First-principles data

Calculations on an O atom (bonded to 1 In and 2 Ga; 2.77 Å from the defect) at an O vacancy holding one H (charge -1; as H on metal; the missing O was bonded to 3 Ga; nearest metals Ga at 1.9 Å, Ga at 2.1 Å, Ga at 2.2 Å, Ga at 3.2 Å and Ga at 3.3 Å) in amorphous In-Ga oxide (In:Ga = 1:5) with HSE06 on r2SCAN geometries (remark: such values missed their lab check; a learned potential made the glass; metals trap two of the electrons, and in HSE06 such forms are almost never as stable as charge +1; the sign means little, as η is near 1) yield an electric quadrupole coupling constant C_Q of the O-17 nucleus of 5.18 MHz.
Calculations on an O atom (bonded to 1 In, 1 Ga and 1 Zn; 3.04 Å from the defect) at interstitial H (charge -1; as a hydroxyl; nearest metals Ga at 2.3 Å, Ga at 2.4 Å, In at 2.8 Å, In at 2.8 Å and Zn at 2.9 Å) in In-Ga-Zn oxide (amorphous, 1:1:2 metal atomic ratio) with HSE06 on r2SCAN geometries (remark: such values missed their lab check; a learned potential made the glass; it may ionize in a larger cell; metals trap two of the electrons, and in HSE06 such forms are almost never as stable as charge +1; includes a lasting rearrangement of the glass) yield an electric quadrupole coupling constant C_Q of the O-17 nucleus of 5.94 MHz.